InCo$_{2}$Ta$_{2}$Sb in P-4m2 / r²SCAN+rVV10 / atomic volume: 17 Å³/atom